DFT results

Formula, Symmetry, System, Method, Heat of solution of F on C's site [eV], Heat of solution of F on C's site at saturation [eV], Change of volume by one atom of F on C's site [Å³]
NbHf4C5, R-3m, dilute solid solution of fluorine, PBEsol, -3.06, 1.19, 2.7
Zr4GaC2, Cmcm, dilute F solute, PBEsol, -3.85, 0.84, 1.9